RPBE gives the (210) surface of LuRuAl in Pnma (remark: on (210), next to Lu and Ru) an Ea(N₂(g) dissociative adsorption, RPBE) of 1.00 eV, a RPBE energy barrier for N₂ dissociation from the molecularly adsorbed state of 1.63 eV and a RPBE transition-state energy for N₂ dissociation of 1 eV.
r2SCAN predicts that a (100)-oriented ordered In₀.₅Ga₀.₂₅Al₀.₂₅Sb surface in I4̄ has a surface formation energy of 0.6 J/m^2.
r2SCAN predicts that Sc3O in P-3m1 (remark: the magnetic order is undecided) has a maximum magnetic moment on an individual atom of 0.40 Bohr magnetons, a magnetization of 0.00 T, a spin polarization ratio at the Fermi energy (absolute value) of 0.00 % and an energy gain of the FM state over the most stable alternative spin configuration of -4 meV per magnetic atom.
r2SCAN predicts that the (101) surface of BaCaAgIO6 in Pc (remark: perhaps lowered by a distortion) has a surface formation energy of 0.7 J/m^2.